Compound  System  Method  Remark  Result
Cl loss from adsorbed ScCl3 to give ScCl2* and Cl* on the Al/Sc termination of Al3Sc(111) after preadsorption of 3.4 CH3CH(CH2)CH3/nm²  1.16 nm² cell  r²SCAN+rVV10//rev-vdW-DF2  the same calculation in rev-vdW-DF2 missed its lab check on clean surfaces' barriers; the saddle has no imaginary mode on a rigid slab; the layer rearranges into a higher form than its reference, and a lower one may exist  saddle-point energy with respect to the gaseous reactant -0.92 eV; change in apparent activation energy relative to the clean surface, both measured from the gas phase 1.46 eV
N(CH3)2 detachment step on Al–Ru-terminated RuAl(110) (Al(N(CH3)2)2(acac)* → Al(N(CH3)2)(acac)* + N(CH3)2*)  acac: acetylacetonate  RPBE//rev-vdW-DF2  -  saddle-point energy with respect to the gaseous reactant 1.03 eV
*MoO2Cl2 → *MoO2Cl + *Cl on Mo(321) predosed with boron to 16.2 atoms nm⁻²  1.11 nm² cell  rev-vdW-DF2  this method missed its lab check on clean surfaces' barriers; the barrier may be far too high, as the path may not begin at the reactant's lowest pose; the search may have missed a lower arrangement of the layer  saddle-point energy with respect to the gaseous reactant -2.76 eV
reaction (CH3)2NNH2* → N(CH3)2* + NH2* on Ir(111) precovered with 1.9 hfac per nm²  1.61 nm² cell, hfac: hexafluoroacetylacetonate  RPBE//rev-vdW-DF2  any barrier to entering the layer is left out  saddle-point energy with respect to the gaseous reactant -0.07 eV
the reaction Al(CH3CH(CH2)CH3)3* → Al(CH3CH(CH2)CH3)2* + CH3CH(CH2)CH3* on Al/Ni-terminated NiAl(110) precovered with 1.8 CH2CHCH2 per nm²  1.64 nm² cell  RPBE//rev-vdW-DF2  the barrier may be too high, as the path starts above the reactants' lowest state; the saddle has no imaginary mode on a rigid slab; the layer rearranges into a higher form than its reference, and a lower one may exist; any barrier to entering the layer is left out  saddle-point energy with respect to the gaseous reactant 1.39 eV
splitting of chemisorbed HCl into chlorine and hydrogen adatoms on Ru(0001) pre-covered by chlorine at 6.9 atoms/nm²  1.02 nm² cell  RPBE//rev-vdW-DF2  any barrier to entering the layer is left out; the saddle is mainly another motion than the bond's breaking  saddle-point energy with respect to the gaseous reactant 0.85 eV
reaction TiCpCl3* → TiCpCl2* + Cl* on Si-terminated C54-TiSi2(111) precovered with 7.3 CH3 per nm²  1.36 nm² cell  r²SCAN+rVV10//rev-vdW-DF2  the same calculation in rev-vdW-DF2 missed its lab check on clean surfaces' barriers; the barrier may be too high, as the path starts above the reactants' lowest state; the surface itself rearranges; counts from the reactant's rearranged layer; the top may be too high, as its layer is in a higher form than the reactant's; may include a further rebuilding of the surface  saddle-point energy with respect to the gaseous reactant 0.40 eV
reaction Mo((CH3)3CN)2(N(CH3)2)2* → Mo(CH3C(CH2)(CH3)N)((CH3)3CN)(N(CH3)2)2* + H* on Si-terminated tetragonal MoSi2(112) precovered with 19.4 Mo per nm²  1.65 nm² cell  rev-vdW-DF2  this method missed its lab check on clean surfaces' barriers  saddle-point energy with respect to the gaseous reactant -5.48 eV
reaction Cu(hfac)(cod)* → Cu(cyclo[CCH2CH2CHCHCH2CH2CH])(hfac)* + H* on Al-terminated θ-CuAl2(001)  cod: 1,5-cyclooctadiene, hfac: hexafluoroacetylacetonate  r²SCAN+rVV10//rev-vdW-DF2  the same calculation in rev-vdW-DF2 missed its lab check; a lower path, on which other bonds change too, may exist; it probably has a faster way to split  saddle-point energy with respect to the gaseous reactant -1.81 eV
*POF3 → *PF3 + *O over Pt(111)  -  RPBE//rev-vdW-DF2  the barrier may be too low, as DFT didn't follow the whole path  saddle-point energy with respect to the gaseous reactant 1.36 eV
elementary step SiH3N(CH3)2* → SiH2N(CH3)2* + H* over Ni/Si-terminated NiSi(111) with 7.8 Ni adatoms per nm²  1.16 nm² cell  optB88-vdW//rev-vdW-DF2  the same calculation in rev-vdW-DF2 missed its lab check on clean surfaces' barriers  saddle-point energy with respect to the gaseous reactant -2.22 eV
Ti(CH3)Cl3* dissociation into Ti(CH3)Cl2* and Cl* on Al-terminated Al3Ti(110) with 17.1 preadsorbed H atoms per nm²  1.4 nm² cell  RPBE//rev-vdW-DF2  the search may have missed a lower arrangement of the layer; any barrier to entering the layer is left out  saddle-point energy with respect to the gaseous reactant 0.16 eV
SiCl2* dissociation into SiCl* and Cl* on Si-terminated CoSi2(111) with 10.8 preadsorbed O atoms per nm²  1.12 nm² cell  RPBE//rev-vdW-DF2  the layer has a lower arrangement that the search missed; the surface itself rearranges; the layer rearranges into a lower form than its reference; may include a further rebuilding of the surface; only an estimate, as no saddle converged  saddle-point energy with respect to the gaseous reactant -0.33 eV; change in apparent activation energy relative to the clean surface, both measured from the gas phase 0.50 eV
SiCl4* dissociation into SiCl3* and Cl* on Si-terminated TaSi2(10-12) with 15.7 preadsorbed F atoms per nm²  1.53 nm² cell  r²SCAN+rVV10//rev-vdW-DF2  the same calculation in rev-vdW-DF2 missed its lab check on clean surfaces' barriers; the layer has a lower arrangement that the search missed; the barrier may be far too high, as the path may not begin at the reactant's lowest pose; the surface itself rearranges; counts from the reactant's rearranged layer; the top may be too high, as its layer is in a higher form than the reactant's; the search may have missed a lower arrangement of the layer; may include a further rebuilding of the surface  saddle-point energy with respect to the gaseous reactant 1.76 eV
SiH2I2* scission to SiH2I* + I* on Si-terminated PtSi (011) (axis convention b < a < c) precovered by 15.8 Si nm⁻²  1.58 nm² cell  RPBE//rev-vdW-DF2  the search may have missed a lower arrangement of the layer  saddle-point energy with respect to the gaseous reactant 0.61 eV
Si3H8* → SiH3SiH2SiH2* + H* elementary reaction on Si-terminated MnP-type RhSi ((011) facet, axes b < a < c) with an F precoverage of 10.1 per nm²  1.58 nm² cell  RPBE//rev-vdW-DF2  the layer has a lower arrangement that the search missed; the surface itself rearranges; counts from the reactant's rearranged layer; may include a further rebuilding of the surface; a lower path, on which other bonds change too, may exist; the barrier may be too low, as DFT didn't follow the whole path; any barrier to entering the layer is left out; DFT didn't follow the whole path  saddle-point energy with respect to the gaseous reactant 0.92 eV
reaction NiCp(NO)* → Ni(NO)* + (Cp)* on Ni-terminated δ-Ni2Si(100) (axes b < a < c) precovered with 7.6 H per nm²  1.05 nm² cell  RPBE//rev-vdW-DF2  the barrier may be too high, as the path starts above the reactants' lowest state; the layer rearranges into a higher form than its reference, and a lower one may exist  saddle-point energy with respect to the gaseous reactant 1.07 eV
Si3H8* → SiH3SiH2SiH2* + H* on Br-precovered, Si-terminated tetragonal WSi2(112) (6.4 Br/nm²)  1.24 nm² cell  RPBE//rev-vdW-DF2  the layer has a lower arrangement that the search missed; the surface itself rearranges; the layer rearranges into a higher form than its reference, and a lower one may exist; the saddle is mainly another motion than the bond's breaking  saddle-point energy with respect to the gaseous reactant 2.32 eV
reaction Al(CH3)3* → Al(CH3)2* + CH3* on Rh(211) precovered with 1.7 acac per nm²  1.78 nm² cell, acac: acetylacetonate  rev-vdW-DF2  this method missed its lab check on clean surfaces' barriers; any barrier to entering the layer is left out; only an estimate, as no saddle converged  saddle-point energy with respect to the gaseous reactant -2.24 eV
Si3H8* dissociation to SiH3SiH2SiH2* + H* on the (111) face of Si-terminated NiSi2 carrying 5.2 CH2CHCH2 per nm²  1.15 nm² cell  r²SCAN+rVV10//rev-vdW-DF2  the same calculation in rev-vdW-DF2 missed its lab check on clean surfaces' barriers; the layer has a lower arrangement that the search missed; the surface itself rearranges; the search may have missed a lower arrangement of the layer; the barrier may be too low, as DFT didn't follow the whole path  saddle-point energy with respect to the gaseous reactant 1.44 eV
reaction AlCl3* → AlCl2* + Cl* on Al-terminated γ-TiAl(110) precovered with 6.6 I per nm²  1.37 nm² cell  optB88-vdW//rev-vdW-DF2  the same calculation in rev-vdW-DF2 missed its lab check on clean surfaces' barriers; the barrier may be far too high, as the path may not begin at the reactant's lowest pose; the surface itself rearranges; may include a further rebuilding of the surface; any barrier to entering the layer is left out  saddle-point energy with respect to the gaseous reactant 0.05 eV
reaction Co(Me-amd)2* → Co(CH3NC(CH3)NCH2)(Me-amd)* + H* on Co/Si-terminated CoSi(100) precovered with 10.2 H per nm²  1.56 nm² cell, Me-amd: N,N'-dimethylacetamidinate  rev-vdW-DF2  this method missed its lab check on clean surfaces' barriers; the barrier may be far too high, as the path may not begin at the reactant's lowest pose; any barrier to entering the layer is left out  saddle-point energy with respect to the gaseous reactant -1.37 eV
*Al(CH3)2Cl → *Al(CH3)2 + *Cl over Co(0001)  -  rev-vdW-DF2  this method missed its lab check; it probably has a faster way to split; only an estimate, as no saddle converged; a reactant or product has no intact minimum; further bonds break past the saddle  saddle-point energy with respect to the gaseous reactant -0.15 eV